1. Ga1 N1, Fe_Ga–F_N center, charge +1, spin 2, about Cs symmetry, nucleus: N with 3 Ga at 1.91 to 1.94 Å and 1 Fe at 1.95 Å, 1.95 Å from the atom with the most spin: HSE06 smallest-magnitude principal value of the ¹⁴N hyperfine tensor 1.36 MHz, principal component of A(¹⁴N) with the second-largest magnitude 1.90 MHz, ¹⁴N hyperfine A-tensor eigenvalue with the largest absolute value 3.17 MHz, part of the ¹⁴N hyperfine constant a_iso due to core-electron spin polarization -0.87 MHz
2. Al1 N1, V_N–Zr_Al center, charge +1, spin 1/2, about Cs symmetry, nucleus: N with 4 Al at 1.90 to 1.96 Å and 1 Zr at 2.79 Å, 2.79 Å from the atom with the most spin: HSE06 smallest-magnitude principal value of the ¹⁴N hyperfine tensor 14.7 MHz, principal component of A(¹⁴N) with the second-largest magnitude 15.0 MHz, ¹⁴N hyperfine A-tensor eigenvalue with the largest absolute value 21.5 MHz, part of the ¹⁴N hyperfine constant a_iso due to core-electron spin polarization -1.71 MHz